Simulation summary

| Compound | Space group | System | Functional | Remark | Result |
|---|---|---|---|---|---|
| F diffusion into the Mo(111) surface | - | the most weakly bound atom of an adsorbed layer of 5.8 F atoms/nm² (3 per cell), with the others left on the surface, from its most stable site up to 2.15 Å deep to that 2.15 to 4.3 Å deep | RPBE on rescaled rev-vdW-DF2 geometries | not checked against measurements | overall electronic energy barrier (w/o ZPVE) 0.28 eV |
| SiH2Cl2* → SiHCl2* + H* step on Si-terminated NbSi2(10-12) at a N(CH3)2 precoverage of 3.9 nm⁻² | - | 1.53 nm² cell | rev-vdW-DF2 | this method missed its lab check on clean surfaces' barriers; an adsorbed state may be short-lived; it may split as it lands; the surface itself rearranges; the layer rearranges into a higher form than its reference, and a lower one may exist; getting through the layer probably has a higher barrier | activation energy (E_a) relative to the adsorbed reactant state 0.13 eV |
| carbon (C) | Fd-3m, No. 227 | complex formed by O on a lattice site and Be on a lattice site (OC–BeC), net spin 0 μB at charge 0 and 1 μB at charge -1 | DFT-r2SCAN | other motions may carry the capture; the carrier changes its orbital on the way; such barriers missed their lab check, and real ones can be far lower | Marcus barrier for conduction-band electron capture by the 0 charge state 0.93 eV; nonradiative hole capture barrier in the Marcus approximation, charge state -1 before capture 0.21 eV |
| amorphous SiO2 surface with a free OH density of 1.4 nm⁻² | - | one impact of a neutral 5 eV F atom, incident along the normal, aimed at a point 0.1 Å from the highest Si atom, on a line that passes 1.28 Å from O at the top and 1.96 Å from H 0.1 Å above the top, slab at 0 K, at the moment of the greatest force on the projectile | DFT-r2SCAN | not checked against measurements; one trajectory, not a mean; a learned potential made the glass | potential energy V (zero for the slab at rest with the projectile far away) 1.88 eV |
| Si(111), with one F on each top Si atom | - | etch step (*Si)3SiF + Br(g) → (*Si)2SiBrF + *Si• (Br• breaking the Si-Si back bond), 1.15 nm² cell | rev-vdW-DF2//r²SCAN+rVV10 | not checked against measurements; its electronic state is in doubt; without the halogen atom's spin-orbit coupling | reaction energy from the separated reactants to the product -1.16 eV |
| a-HfO2 functionalized with OH at 6.7 groups/nm² | - | surface O atom (bonded to Hf, and to Zr of the adsorbate; level with the adsorbate-free surface's top heavy atom) beside the adsorbed product of the step O-H* + ZrCp(NMe2)3 → O-Zr(C5H5)(NMe2)2* + HNMe2, coverage 0.84 per nm² | r²SCAN+rVV10 | one small patch, and a learned potential made the glass; the product may have lower forms | O-Hf bond distance 2.01 Å; bond length between surface O and adsorbate Zr 1.90 Å |
| reaction dmap* → CH3CHCH2N(CH3)CH3* + O* on Al/Cu-terminated θ-CuAl2(101) | - | dmap: 1-dimethylamino-2-propoxide | rev-vdW-DF2 | this method missed its lab check; the barrier may be too low, as DFT didn't follow the whole path | activation energy (E_a) relative to the adsorbed reactant state 1.14 eV |
| calcium fluoride (CaF2) | Fm-3m, No. 225 | (100) face, fluorite-type structure, 16.3 Å slab, with a stepped cut in a cell of 3.84 × 7.69 Å, for the F atom 2.47 Å below the outermost atom | DFT-r2SCAN | may depend on the slab's thickness | net Bader charge -0.85 e; closest F-Ca contact 2.322 Å |
| the product complex of the gas-phase abstraction Rh(C2H4)2(acac) + O → Rh(CH3C(O)CHC(CH2)O)(C2H4)2 + OH | - | triplet; acac: acetylacetonate | ωB97M-V//ωB97X-D3(BJ) | not checked against measurements | ΔH_298 with respect to the isolated reactants -145.0 kJ mol⁻¹ |
| the reaction H2O* + I* → HI* + OH* on Pt(111) | - | - | RPBE//rev-vdW-DF2 | not checked against measurements | ΔE of reaction with adsorbates at infinite separation 2.18 eV |
| amorphous indium-gallium oxide (1:5 In:Ga) | - | Ga atom (neighbours O at 1.86, 1.92, 1.93 and 2.15 Å; H at 1.54 Å; nearest metal Ga at 3.04 Å; 1.54 Å from the defect) at interstitial H (charge -1; as H on metal; nearest metals Ga at 1.5 Å, Ga at 2.3 Å, Ga at 2.9 Å, Ga at 3.3 Å and In at 3.4 Å) | DFT-r2SCAN | such values missed their lab check; a learned potential made the glass; usually not the lowest form at this charge | gallium-71 quadrupolar coupling C_Q -33.7 MHz; EFG tensor asymmetry 0.37 |
| O dangling bond (backed by one Si) with added CH3 near the interface of SiO2 on Si(001) (model 2) | - | 3.8 Å into the amorphous SiO2 from interface 2 | DFT-r2SCAN | one site in one model; its depth differs with its charge; the site was built around H, so may be tight; a lower structure may be missing; not checked against measurements | passivation reaction energy (negative if exothermic) exchanging atoms with graphite and H2 molecules (Fermi level at mid-gap of Si) -1.32 eV; passivation energy with CH4, releasing 1/2 H2 (negative if exothermic, Fermi level at Si midgap) -0.08 eV |
| H2O2/In0.5Ga0.5As(110) adsorption system with a bare substrate | - | coverage 0.69 per nm², reacted: split into OH (on As) and OH (on Ga), 1 O-O bond opened | HSE06-D3//r²SCAN+rVV10 | the same calculation in r2SCAN+rVV10 missed its lab check; the alloy is an ordered stand-in; other products may be lower | energy change on reactive adsorption of the gas-phase molecule (negative if exothermic) -3.61 eV |
| hydroxyl-covered MgO(111) with a starting bridging OH coverage of 13.1 nm⁻², after HCl adsorption to 2.2 nm⁻² | - | 0.92 nm² cell | RPBE//r²SCAN+rVV10 | - | vacuum level offset between the modified and unmodified surfaces (modified minus unmodified), referenced to the bulk-like region of the slab 2.58 eV |
| reaction Ni(CH2CHCH2)(Cp)* → Ni(CH2CHCH2)* + (Cp)* on Al/Ni-terminated NiAl(110) precovered with 5.3 CH3 per nm² | - | 0.94 nm² cell | rev-vdW-DF2 | this method missed its lab check on clean surfaces' barriers; the saddle has no imaginary mode on a rigid slab; a lower path may have been missed; DFT didn't follow the whole path | activation energy (E_a) relative to the adsorbed reactant state 1.13 eV; E_TS − E(gas-phase reactant) 0.47 eV |
| P21/c Hf0.25Zr0.75O2 with 6.25% of the cations replaced by Ti | - | stress-free, one quasi-random Zr23Hf7Ti2O64 cell | DFT (LDA) | - | tr(ε^S)/3 (static, relative) 20.1; minimum principal value of the static relative permittivity tensor at fixed strain 16.0; intermediate principal low-frequency dielectric constant at constant strain, ionic plus electronic 21.0; greatest principal value of the static relative permittivity tensor at zero strain change 23.2 |
| extra In atom at an interstitial site near the amorphous HfO2/amorphous In3GaZn2O8 interface | - | 6.2 Å into the amorphous In3GaZn2O8 from interface 2, bonded to 6 O at charge +3, Fermi level at the VBM of amorphous In3GaZn2O8, against tetragonal In | HISS | one site in one model; includes a wider rearrangement of the stack; the defect moves or rebonds away from this site; not converged with the cell's size; a hybrid's energy for a metal is a doubtful reference; not checked against measurements | formation energy of the defect with charge q = +3 -8.58 eV |
| the third intermediate in the aqueous cleavage of the Ta-O bond of TaO(OH)2-OTaO(OH)2 (a cluster model of Ta2O5) by HF2⁻ | - | 6 further explicit waters, etchant at 1 mol/L, a path on which the metal first binds the new group; at this point: with the bond whole and a new group other than water on the metal | ωB97M-V/SMD//B3LYP-D4 | - | WBI of the Ta–O bond to the leaving group 0.46; q_IAO(central Ta) 1.97 e; partial charge on the leaving oxygen from intrinsic atomic orbital analysis -0.82 e |
| GaN (P63mc) with Sb on 6.25% of the N sites (2.7×10²¹ cm⁻³) | - | periodic array of neutral dopants, at the undoped r2SCAN lattice, no spin-orbit coupling | TASK on r²SCAN geometries | not checked against measurements; the valence band edge is ill-defined | shift of the lowest VBM sublevel (doped − undoped) -0.205 eV; spectral weight carried by the lowest component of the split valence band maximum 64 %; shift caused by doping in the second lowest of the levels split from the top of the valence band 2.253 eV; VBM spectral weight (second split component from the bottom) 18 % |
| amorphous Ti45C30N25 | - | melt-quenched | DFT-PBEsol | some light atoms bonded to each other; a learned potential made the glass | N(E_F) 0.37 states/(eV atom) |
| amorphous InGaZnO4 network | - | reaction In-O + NH3 → In-NH2 + H-O of one molecule with one In-O bond, at one 2.09 Å bond picked for a low transition state, with the attacked In bonded to 5 O, and the leaving O to 1 Zn and 2 In at angles of 93° and 132° to the bond | transition-state theory on r²SCAN+rVV10 | not checked against measurements; a learned potential made the glass; other bonds change too; the search is unsure in glasses with a metal; rough, as the saddle's unstable mode wasn't resolved; a higher saddle may lie on the way; no tunnelling or back reaction | common logarithm of the rate constant in s⁻¹ at T = 400 °C, given a molecule neighboring the bond 8.1; common logarithm of the rate constant in s⁻¹ at T = 900 °C, given a molecule neighboring the bond 10.1 |
| the reaction SiHF2* → SiF2* + H* on Si-terminated HfSi(210) (axes b < c < a) | - | - | optB88-vdW//rev-vdW-DF2 | not checked against measurements | ΔE of reaction with adsorbates at infinite separation 0.15 eV |
| bare (001) surface of monoclinic ZrO2 | - | etch step *ZrF3 + HF(g) → *ZrF3-F + H (on 1 F) (HF splitting its H-F bond; once the site has reacted with 3 HF), 1.07 nm² cell | RPBE//r²SCAN+rVV10 | not checked against measurements; other bonds change too; the product isn't quite the equation's; the surface is metastable, as it has a lower form | reaction energy from separated reactants to product 0.10 eV |
| rutile titanium dioxide | - | Au replacing Ti (AuTi), net spin 1 μB at charge 0 and 0 μB at charge -1, in a metastable form at charge 0 and -1 | HISS | one charge is never the lowest (negative U); depends on the cell's size; the host also self-traps holes; a lower state was found; such values missed their lab check | vertical emission energy for radiative hole capture at charge state -1 1.11 eV; vertical photoionization energy for hole emission from charge state 0 3.12 eV |
| amorphous SiBCN (hydrogen content 8 at.%, cell composition Si28B24N54C8H10) | - | reaction B-C + HBr → B-Br + H-C of one molecule with one B-C bond, at one 1.61 Å bond picked for a low transition state and for a low product, with the attacked B bonded to 2 N and 1 C, and the leaving C to 4 B at angles of 109°, 111° and 118° to the bond | rev-vdW-DF2 on r²SCAN+rVV10 geometries | the same calculation in r2SCAN+rVV10 missed its lab check on reaction energies; the glass is a bond-switching model; this glass's gap and easiest reactions may be those of defects | reaction energy relative to the gas-phase molecule and the pristine glass (negative = exothermic) -1.22 eV |
| boron arsenide (BAs) | F-43m, No. 216 | N_As substitutional defect at a 30° Shockley partial with As core, Burgers vector 1/6⟨112⟩, line along ⟨110⟩, glide plane (111), core structure: glide set, with its core atoms paired along the line, one defect per 13.5 Å of line | DFT-r2SCAN | this method missed its lab check in Si; the clean dislocation would itself be charged; includes the potential of a charged line, which depends on the cell | dislocation binding energy with the Fermi level at the middle of the band gap, positive if attractive, defect charge 0 in the bulk and -2 at the dislocation core 2.22 eV |
| AlH(CH3)2Cl* dissociating to Al(CH3)2Cl* + H* on Al/Cu-terminated η2-CuAl(001) (b < c < a) | - | - | optB88-vdW//rev-vdW-DF2 | the same calculation in rev-vdW-DF2 missed its lab check | activation energy (E_a) relative to the adsorbed reactant state 0.60 eV |
| bare (110) facet of GaAs | - | band of the Ga-O stretch of O bonded to Ga and Mo (mixed with the skeletal bend at Mo bonded to As, Cl and two O; skeletal bend at Ga bonded to three As and O; one mode per cell) at the reacting site after the step MoO2Cl2 → MoO2Cl* + Cl*, 1.4 nm² cell | DFT-PBEsol | the product may have lower forms | bond length averaged over the stretching bonds 2.162 Å |
| CCCH2CH2C(O)O adsorbed on Ir(100) | - | - | rev-vdW-DF2 | - | d_min(C–Ir), adsorbate C to surface Ir 2.00 Å; d_min(O–Ir), adsorbate O to surface Ir 2.06 Å; longest intra-adsorbate C-C bond length 1.56 Å; C-O bond length of the adsorbed species 1.27 Å |
| α-Al2O3 | R-3c | Hf on Al's site next to a vacancy of O, in its lowest form at each charge | DD-r²SCAN | not checked against measurements | V_rel (q = 0) 7.6 Å^3 |
| dissociation of adsorbed TaCl5 into adsorbed TaCl4 and Cl on the Ta-covered, Si-terminated TaSi2(10-12) surface (17.7 Ta nm⁻²) | - | 1.53 nm² cell | harmonic transition-state theory on r²SCAN+rVV10//rev-vdW-DF2 | the same calculation in rev-vdW-DF2 missed its lab check on clean surfaces' barriers; the layer has a lower arrangement that the search missed; the surface itself rearranges; may be too fast, as any rise to the separated fragments isn't counted | log10 γ at 300 °C, γ = reaction probability per gas-surface collision 0.0 |
| amorphous Ga-Zn oxide (Ga:Zn = 1:1) | - | Ga atom (bonded to 4 O; 2.99 Å from the defect) at interstitial H (charge -1; as H on metal; nearest metals Zn at 1.6 Å, Zn at 1.6 Å, Ga at 2.7 Å, Ga at 3.0 Å and Ga at 3.4 Å) | DFT-r2SCAN | such values missed their lab check; a learned potential made the glass; usually not the lowest form at this charge; includes a lasting rearrangement of the glass | gallium-71 quadrupolar coupling C_Q 17.2 MHz; EFG tensor asymmetry 0.71 |